First-principles data

We ran PBEsol on tetragonal Hg$_5$Se$_2$Te$_3$ (space group #119) and found that its formation energy is -0.15 eV per atom. We ran PET-MAD-S 1.6+D3(BJ) (machine-learned potential) on orthorhombic Al$_4$As$_3$Sb (space group #38) and found that its formation energy is -0.47 eV per atom. When trigonal LaYSc$_2$O$_6$ (space group #156) is calculated with SevenNet-l3i5 (machine-learned potential), the formation energy is -3.38 eV per atom. We ran PBE+D3(BJ) on trigonal Re$_4$S$_3$Se$_2$Te$_3$ (space group #156) and found that its formation energy is -0.08 eV per atom. When Sc3GaAl2N6 (space group Cm) is calculated with r²SCAN, the formation energy is -1.54 eV per atom. When monoclinic BaO$_6$BrCl (space group #9) is calculated with MACE-MPA-0+D3(BJ) (machine-learned potential), the formation energy is -1.05 eV per atom. We ran PET-OMat-S (machine-learned potential) on tetragonal Cr$_5$B$_2$Si (space group #140) and found that its formation energy is -0.40 eV per atom. When hexagonal Cu$_5$Pt$_3$ (space group #187) is calculated with r²SCAN, the formation energy is 0.04 eV per atom. When tetragonal Na$_5$SrCaP$_3$ (space group #119) is calculated with PET-OMat-S+D3(BJ) (machine-learned potential), the formation energy is -0.58 eV per atom. We ran rVV10 on monoclinic Pb$_3$GeO$_4$ (space group #8) and found that its formation energy is -1.21 eV per atom. We ran PBEsol on RhNi4 (space group R-3m) and found that its formation energy is 0.06 eV per atom. When rutile NbO$_2$ (space group #136) is calculated with PBEsol, the formation energy is -2.62 eV per atom. Experiment gives it a formation enthalpy of -797 kJ/mol, or -2.75 eV/atom (rutile type).